We ran PET-OMAD-S (machine-learned potential) on monoclinic Ba₃Pd₃Zn₃GaSi₂ in Cm and found that its shear modulus (Hill average) is 19.22 GPa, its Young's modulus (Hill average) is 51.52 GPa, its highest zone-centre vibration of the computed cell is 314.2 cm⁻¹, its energy of mixing from BaPdZnGa and BaPdZnSi in the R3m structure is -0.680 meV/atom, its Poisson's ratio (Hill average) is 0.340 and its longitudinal speed of sound in a polycrystal is 3.549 km/s.